Simulation summary

Within rev-vdW-DF2, Ir(CH3C(O)CHC(CH2)O)(acac) adsorbed on Si-terminated IrSi(011) (axes b < a < c) (acac: acetylacetonate) is found to have a longest Ir-O bond length in the adsorbate of 2.17 angstrom and a longest C-O bond length in the adsorbate of 1.42 angstrom.